## monoclinic lead platinum tin oxide Pb2PtSn3O12 in P2/c, monoclinic
r²SCAN+rVV10 results
net magnetization: 0.00 μB per atom

## In11Ga12Ge2P23 in P3m1
HSE06 results
theoretical band gap with SOC: 1.16 eV
ρ_calc: 4.47 g cm⁻³
energy above the convex hull of competing phases: 56 meV atom⁻¹